Calculated properties

orthorhombic PdSnGe (Pmn21, orthorhombic) | r²SCAN | volume: 20.2 Å³ per atom
orthorhombic Pr2Cd3Sb4 (Cmcm, orthorhombic) | r²SCAN+rVV10 | energy of formation: -0.64 eV per atom
triclinic SnGe2 (P-1, triclinic) | r²SCAN | energy of formation: 0.03 eV per atom
orthorhombic Ca2TiO4 (Pbam, orthorhombic) | r²SCAN | energy of formation: -3.34 eV per atom
orthorhombic Mo6Fe5BeB6 (Pmn21, orthorhombic) | r²SCAN | largest atomic moment: 2.21 μB | magnetisation: 0.00 T | size of the spin polarisation at Fermi level: 0.00 % | lead of parallel spins over the best other order: -55 meV per magnetic atom
monoclinic Pb2InGaTe5 (Cm, monoclinic) | r²SCAN+rVV10 | energy of formation: -0.40 eV per atom
rocksalt TiN (Fm-3m, cubic) | GGA-PBEsol | bulk modulus: 302 GPa [experiment: bulk modulus = 288 GPa (rock salt (B1))]
Ag5AlS4 (P21) | r²SCAN+rVV10 | computed band gap: 0.98 eV
monoclinic In2Sn2O5 (P21/m, monoclinic) | r²SCAN+rVV10 | energy of formation: -1.58 eV per atom
FeNb15O11 (P4/mmm) | r²SCAN | shear modulus: 112 GPa | Young's modulus: 289 GPa
rhombohedral Al2VO4 (R-3m, rhombohedral) | r²SCAN+U | volume: 10.7 Å³ per atom
tetragonal Y2FeS5 (I4/mmm, tetragonal) | r²SCAN+rVV10 | volume: 19.0 Å³ per atom